First-principles data

Compound; Space group; System; Method; Remark; Result
the aqueous cleavage of the Si-O bond of SiF3-OSiH3 (a cluster model of SiO2) by OH⁻; -; 6 further explicit waters, etchant at 1 mol/L, associative path; ωB97M-V/C-PCM//B3LYP-D4; "this method missed its lab check; the change with temperature is unreliable"; per-bond log10 TST rate (rate in s⁻¹) for 1 M etchant at T = 80 °C 4.4
4H-silicon carbide; #186; pair made of a Be atom occupying a Si lattice site and a vanadium atom occupying a Si lattice site, 4H polytype, charge 0, spin 1/2, on the hexagonal site of Si and the quasi-cubic site of Si, about C1 symmetry, nucleus: C with 1 Be at 1.82 Å and 3 Si at 1.85 to 1.87 Å, 3.19 Å from the atom with the most spin; DD-PBE0 on HSE06 geometries; -; "isotropic ¹³C hyperfine coupling constant 13.9 MHz; ¹³C anisotropic hyperfine parameter b (A∥ = a + 2b) 8.57 MHz; spin-up minus spin-down electron count in the atom's Voronoi cell 0.079 electrons"
KTaO3 crystallized in a perovskite lattice; -; (110) film at -2% biaxial strain, space group Cmmm; r²SCAN+rVV10; not checked against measurements; "effective coordination number of Ta 6; Δr_max(Ta) from the ideal site 0.00 Å; Δr_max(O) from the ideal site 0.00 Å"
α-quartz germanium dioxide; #152; Cr interstitial defect (Cr_i), minimum-energy geometry along the jump path; HSE06; "a rival form or path lies close; not checked against measurements"; "relaxation volume ΔV_rel of the +3 charge state, Fermi energy at the valence band edge -10.2 Å³; ΔV_rel (q = +3, EF = EC) 16.7 Å³"
clean InP(110); -; neutral Si atom on P's site, 1.47 nm² cell; HSE06-D3(BJ)//r²SCAN+rVV10; "r2SCAN+rVV10 missed its lab check; its electronic state is in doubt"; "energy change on moving the atom from the sixth layer to the top layer -0.72 eV; segregation energy from the 6th to the 2nd atomic layer, negative if favorable -0.25 eV; 6th-to-3rd-layer segregation energy, negative when segregation is favoured -0.17 eV; ΔE_seg (L6 → L4), <0 favourable -0.05 eV"
bare (111) face of Cu; -; one impact of a neutral 5 eV Cl atom, perpendicular impact on a slab at 0 K, lateral offsets of 0.71 and 1.90 Å from two uppermost Cu atoms, depth positive below the highest host atom and negative above; r²SCAN molecular dynamics; "the total energy wasn't well conserved; one trajectory, not a mean"; "kinetic energy of the impinging particle at a simulation time of 70.9 fs 2.64 eV; kinetic energy of the impinging particle at a simulation time of 87.8 fs 2.33 eV; kinetic energy of the impinging particle at a simulation time of 166.3 fs 1.92 eV; kinetic energy of the impinging particle at a simulation time of 261.7 fs 1.55 eV; kinetic energy of the impinging particle at a simulation time of 382.4 fs 1.04 eV; kinetic energy of the impinging particle at a simulation time of 495.4 fs 0.63 eV"
H3O⁺-assisted Si–O bond cleavage by HF in the low-k organosilicate cluster model Si(CH3)(OH)2-OSiH3 in aqueous solution; -; 3 additional explicit water molecules, 1 M preassociated etchant, associative pathway; LC-ωPBE-D3(BJ)/SMD//B3LYP-D4; this method missed its lab check; Gibbs free energy of association of the separated reactants into the reactant complex at 25 °C 25.0 kJ/mol
SrZrO3/BaZrO3 superlattice (perovskite structure, (111) orientation); -; cation planes per layer: 2/2, stress: 0, space group: P-1, axes: pseudocubic, a ≤ b ≤ c; GGA-PBEsol; "the same calculation in r2SCAN+rVV10 missed its lab check; its symmetry isn't settled"; "wavenumber of the soft transverse optical phonon polarised along a 124 cm⁻¹; soft phonon frequency for polarization along b 70 cm⁻¹; c-axis soft-mode frequency 70 cm⁻¹; a-axis soft-mode contribution normalized to the a-axis ionic dielectric constant 0.33; relative weight of the soft mode in the phonon part of the permittivity (E ∥ b) 0.21; c-axis soft-mode contribution normalized to the c-axis ionic dielectric constant 0.17"
amorphous Al2O3 on an amorphous In3GaZn2O8 substrate; -; "O atom (bonded to 3 Al at 1.79 to 1.85 Å; 2.5 Å from the defect's centre; 5.3 Å into the amorphous Al2O3 from the other interface) at an O vacancy (charge 0; 5.2 Å into the amorphous Al2O3 from the interface) in a stack"; HSE06; one small model of the interface; IAO atomic charge of oxygen in the electronic ground state -0.88 e
reaction Rh(CH2CHCH2)(CO)2* → Rh(CH2CHCH2)(CO)* + CO* on Si-terminated MnP-type RhSi(011) (axes b < a < c) precovered with 12.6 H per nm²; -; cell cross-section 1.58 nm^2; harmonic transition-state theory on RPBE//rev-vdW-DF2; "the layer rearranges into a higher form than its reference, and a lower one may exist; the surface itself rearranges; no saddle was found on the path; may be too fast, as any rise to the separated fragments isn't counted; the reactant is unbound in this method, so this means little"; "base-10 logarithm of the forward reaction rate constant in s⁻¹ at 200 °C 2.2; base-10 logarithm of the forward reaction rate constant in s⁻¹ at 300 °C 4.2; base-10 logarithm of the forward reaction rate constant in s⁻¹ at 400 °C 5.6"
outward hopping of atomic H at the Pd(111) facet; -; H coverage 10.1 atoms/nm² (6 per cell), most weakly bound atom moving from its most stable subsurface site (depth ≤ 2.15 Å) to its most stable surface site, the rest staying adsorbed; RPBE on rescaled rev-vdW-DF2 geometries; not checked against measurements; overall activation barrier Ea (not ZPE-corrected) 0.02 eV
Mg single adatom on wurtzite-structure ZnO (10-10), no adsorbates; -; -; r²SCAN+rVV10; "this method missed its lab check on barriers; the adatom is metastable, as it's lower once it enters or rearranges the surface"; "ΔE_hop, easy direction 0.230 eV; Ea for hopping along the second-fastest diffusion direction 1.387 eV"
HZO (HfZrO4); #7; W-vacancy pair (W_Hf–v_Zr), polar orthorhombic phase, Hf and Zr in alternate (001) planes, charge -3, spin 1/2, about C1 symmetry, nucleus: O with 1 W at 1.94 Å, 1 Zr at 2.21 Å and 1 Hf at 2.24 Å, 1.94 Å from the atom with the most spin; r²SCAN on HSE06 geometries; -; "electric quadrupole interaction constant eQV_zz/h of O-17 2.97 MHz; spin-up minus spin-down electron count in the atom's Voronoi cell 0.065 electrons"
missing O atom with N added, near the boundary of amorphous La2O3 on amorphous HfO2; -; a-HfO2 side of interface 1, d = 0.5 Å; TASK; "one site in one model; includes a wider rearrangement of the stack; the same calculation in HSE06 missed its lab check"; "ε(+5/+4) − E_VBM, a-La2O3 0.43 eV; ε(+4/+3) − E_VBM, a-La2O3 1.72 eV; ε(+4/-1) − E_VBM, a-La2O3 0.92 eV; ε(+3/+1) − E_VBM, a-La2O3 0.75 eV; ε(+1/-1) − E_VBM, a-La2O3 0.68 eV"
zinc blende gallium arsenide; -; Ga-N pair (Ga_As–N_As), charge 0, spin 1, about Cs symmetry, nucleus: Ga with 3 As at 2.46 to 2.47 Å and 1 Ga at 2.48 Å, 2.48 Å from the atom with the most spin; r²SCAN on HSE06 geometries; the ground state is unsure; spin-up minus spin-down electron count in the atom's Voronoi cell 0.074 electrons
Ru_Al substitutional defect at the Σ11 (113)/[1-10] symmetric tilt GB in L1₂ Al3Sc; -; areal solute density 0.9 atoms/nm²; LAK + Landauer transport; "the same calculation in r2SCAN missed its lab check on pure metals' clean boundaries; the solute hardly binds there; the solute's site lies off the boundary plane; may not be converged"; "impurity-induced excess boundary resistance (resistance × area) -0.040 fΩ m²; specific resistance 1.74 fΩ m²; mean electron reflectance 49.8 %; Landauer conductance per unit area 0.2868 ×10¹⁵ S/m²"
Mo(110) (clean surface); -; "C atom (in CH3; bonded to 3 H, and to 3 Mo of the surface) of reacted SiMe3F (split into C2H6FSi (on Mo) and CH3 (on Mo)), coverage = 0.89/nm2"; RPBE ΔSCF on r²SCAN+rVV10 geometries; "not checked against measurements; other products may be lower"; core-level C 1s binding-energy shift (relative to C bonded to 3 H and Si in gaseous SiMe3F, after adding the adsorbate-free surface's work function) -1.44 eV
hexagonal wurtzite Al0.67Sc0.33N with 8.33% anion-site As doping; -; fully relaxed Al32Sc16N44As4 supercell, one special quasi-random structure; HSE06; this method missed its lab check; calculated E_gap (counting any defect levels) 2.71 eV
InAl3As4; P-43m; W on In's site, an ordered alloy, with the pure elements as reservoirs; r²SCAN with HSE06 band edges; not checked against measurements; "formation energy with the Fermi level at midgap 3.44 eV; energetically most favorable charge state, Fermi level halfway between VBM and CBM 1 e"
single tungsten adatom on Ru(0001) whose surface layer is a quarter Zr; -; -; r²SCAN+rVV10; the added element's arrangement is assumed; "distance to the closest Ru atom at the energetically most favorable site 2.34 Å; Δz from the clean surface's topmost atom, at the most stable binding site 1.30 Å; Bader charge in the ground-state adsorption site 0.22 e; Hirshfeld spin moment (absolute value) of the adsorbed atom at its global-minimum adsorption site 0.00 μB"
H2* → 2 H* on the (110) facet of IrAl, Al/Ir-terminated and precovered with 4.9 I per nm²; -; cell cross-section 1.02 nm^2; r²SCAN+rVV10//rev-vdW-DF2; "the same calculation in rev-vdW-DF2 missed its lab check on clean surfaces' barriers; it may split as it lands"; activation barrier relative to the adsorbed reactant 1.03 eV
Hf; P63/mmc; In migration by the vacancy mechanism, on Hf's site, paired with a vacancy of Hf; r²SCAN; not checked against measurements; "barrier to migration parallel to the (001) plane 1.10 eV; upper bound on the 3D migration barrier 1.13 eV; highest saddle-point energy for solute jumps, relative to the most stable solute–vacancy pair 1.10 eV; binding energy of the solute–vacancy pair (positive values mean binding) 0.12 eV"
Zn2SnO4; P4122; Se on O's site, on the 8d site with 3 Zn + 1 Sn neighbours at a mean 2.04 Å; r²SCAN with HSE06 band edges; the host's gap may be too narrow; "charge-state transition level (+1/+2) referenced to the VBM 1.06 eV; charge-state transition level (+1/+2) under the CBM 2.21 eV; charge-state transition level (0/+1) referenced to the VBM 1.49 eV; charge-state transition level (0/+1) under the CBM 1.79 eV"
Ge(100)-2×1 with each dimer capped by one OH and one H and all OH aligned along one side of the row; -; etch step (*Ge)2(*GeH)Ge(OH) + HF(g) + HF(g) → (*Ge)2(*GeH)GeF + HF(g) + H2O(g) (HF replacing OH, with a second HF as the proton's relay), at the Ge initially bonded to O at 1.80 Å and to Ge at 2.44, 2.45 and 2.52 Å, breaking its 1.80 Å bond, 1.28 nm² cell; RPBE//r²SCAN+rVV10; not checked against measurements; "energy change on co-adsorbing the two unreacted molecules (negative means bound) -0.94 eV; reaction energy ΔEr (free reactants → free products) -0.35 eV; reaction energy before product desorption (relative to isolated reactants) -0.68 eV; combined desorption energy of the two volatile products 0.33 eV"
a shorted capacitor of polar (Pca21) Hf0.5Zr0.5O2 (001) between Si-ended CoSi2(001) electrodes; -; 8 cation planes thick, ordered alloy, fluorite-type CoSi2 strained to fit the film, abrupt single-domain model, polarization counted from cubic fluorite, with 1/2 O removed for each outermost cation at its top interface; TASK on r²SCAN+rVV10 geometries; "not checked against measurements; the electrode is strained by up to 5.1%"; average electron barrier of the two contacts, poled up minus poled down -0.35 eV
reaction Ti(N(CH3)2)3(Cp)* + H* → Ti(N(CH3)2)2(Cp)* + HN(CH3)2* on N/Ti-terminated TiN(100); -; -; harmonic transition-state theory on optB88-vdW//rev-vdW-DF2; the same calculation in rev-vdW-DF2 missed its lab check on barriers; "log10 of the site-normalized forward rate constant in s⁻¹ at unit coverages, 200 °C -3.9; log10 of the site-normalized forward rate constant in s⁻¹ at unit coverages, 300 °C -0.9; log10 of the site-normalized forward rate constant in s⁻¹ at unit coverages, 400 °C 1.2; 300 °C reverse rate constant per site at unit coverages, log10(k/s⁻¹) -16.5"
gaseous Si(CF3)4; -; name: tetrakis(trifluoromethyl)silane; binary-encounter-Bethe (BEB) theory on G0W0 levels//ωB97X-D3(BJ); not checked against measurements; "Maxwell-averaged electron ionisation rate coefficient ⟨σv⟩ at Te = 2 eV 4.5e-17 m³/s; Maxwell-averaged electron ionisation rate coefficient ⟨σv⟩ at Te = 3 eV 7.6e-16 m³/s; Maxwell-averaged electron ionisation rate coefficient ⟨σv⟩ at Te = 5 eV 9.3e-15 m³/s; Maxwell-averaged electron ionisation rate coefficient ⟨σv⟩ at Te = 10 eV 8.1e-14 m³/s"
Mg3CdTe4; P-43m; Zr on Cd's site, an ordered alloy, with the pure elements as reservoirs; r²SCAN+rVV10 with HSE06 band edges; not checked against measurements; "formation energy with the Fermi level at midgap 0.51 eV; energetically most favorable charge state, Fermi level halfway between VBM and CBM 1 e"
α-cristobalite SiO2(101) surface with 4.9 single silanol groups/nm²; -; "reaction B-O-H* + ZnEt2 → B-O-ZnEt* + C2H6 (next cycle's ligand exchange; following O-H* + BCl3 → O-BCl2* + HCl and then O-BCl2* + H2O → O-BCl(OH)* + HCl and then O-BCl(OH)* + H2O → O-B(OH)2* + HCl; the grafted B is bonded to one O of the surface), slab area 1.63 nm² per cell"; transition-state theory on rev-vdW-DF2//r²SCAN+rVV10; r2SCAN+rVV10 missed its lab check on barriers; "log10 of the barrier-crossing rate in s⁻¹ per vacant site from the gas phase at 100 °C and 1 Torr 0.4; log10 of the barrier-crossing rate in s⁻¹ per vacant site from the gas phase at 200 °C and 1 Torr 0.3; log10 of the barrier-crossing rate in s⁻¹ per vacant site from the gas phase at 300 °C and 1 Torr 0.3; log10 of the barrier-crossing rate in s⁻¹ per vacant site from the gas phase at 400 °C and 1 Torr 0.3; log10(k/s⁻¹) from the adsorbed state at 100 °C 5.8; log10(k/s⁻¹) from the adsorbed state at 200 °C 7.1"
OH adsorbed on Rh(211) precovered with 7.5 C per nm²; -; 1.07 nm² cell; rev-vdW-DF2; "the surface itself rearranges; the search may have missed a lower arrangement of the layer; may include a further rebuilding of the surface"; "minimum adsorbate–surface O–Rh distance 2.12 Å; d(O–H) in the adsorbate 0.98 Å"
monoclinic hafnium oxide; #14; Ag interstitial defect (Ag_i), charge 0, spin 1/2, about C1 symmetry, nucleus: Hf with 7 O at 2.09 to 2.32 Å and 1 Ag at 2.57 Å, 2.57 Å from the atom with the most spin; DD-PBE0 on HSE06 geometries; "hardly checked against measurements for such a metal; this charge is never the stable one; the orbital term is left out, and may be large; the isotropic part lacks core polarization"; "A_iso(¹⁷⁷Hf) 12.4 MHz; axial part (A∥ − A_iso)/2 of the ¹⁷⁷Hf hyperfine tensor 7.07 MHz"
bare GaN(10-10); -; ordered monolayer of the amine C10H6F17N (R-NH2 → RNH2*, R = 1H,1H,2H,2H-perfluorodecyl), 2.43 molecules per nm², 2 per cell; BEEF-vdW on rev-vdW-DF2 geometries; "not checked against measurements; protons moved, so the layer isn't quite the equation's product"; energy of reaction per attached molecule starting from the unfunctionalised substrate and the gas (negative if downhill) -2.69 eV